alpha-Al2O3, pair made of a silicon-for-aluminum substitution and a lanthanum-for-aluminum substitution, charge 0, spin 1/2, about C1 symmetry, nucleus: O with 2 Al at 1.71 to 1.80 Å and 1 La at 2.09 Å, 2.35 Å from the atom with the most spin by r2SCAN on HSE06 geometries (remark: this charge is never the stable one; in a test radical the isotropic part was over 25% off the all-electron value) -> isotropic ¹⁷O hyperfine coupling a -107 MHz, axial ¹⁷O hyperfine coupling b (A∥ = a + 2b) -14.1 MHz
monoclinic ZrO2, pair made of an yttrium-for-zirconium substitution and a nitrogen-for-oxygen substitution, charge +1, spin 1/2, on the O site with 3 Zr at a mean 2.09 Å, about C1 symmetry, nucleus: O with 3 Zr at 2.08 to 2.17 Å, 2.63 Å from the atom with the most spin by DFT-HSE06 -> isotropic ¹⁷O hyperfine coupling a -4.96 MHz, axial ¹⁷O hyperfine coupling b (A∥ = a + 2b) -4.77 MHz, quadrupole coupling eQVzz/h of ¹⁷O 0.66 MHz, field-gradient asymmetry η 0.88, net spin on the atom (in its Voronoi cell) 0.029 electrons, net s spin on the atom (in its PAW sphere) 0.001 electrons
monoclinic HfO2, pair made of a calcium-for-hafnium substitution and a carbon-for-oxygen substitution, charge 0, spin 1, on the O site with 3 Hf at a mean 2.08 Å, about C1 symmetry, nucleus: O with 4 Hf at 2.10 to 2.28 Å, 2.57 Å from the atom with the most spin by DD-PBE0 on HSE06 geometries -> isotropic ¹⁷O hyperfine coupling a -13.2 MHz, axial ¹⁷O hyperfine coupling b (A∥ = a + 2b) -3.11 MHz, quadrupole coupling eQVzz/h of ¹⁷O -1.09 MHz, net spin on the atom (in its Voronoi cell) 0.045 electrons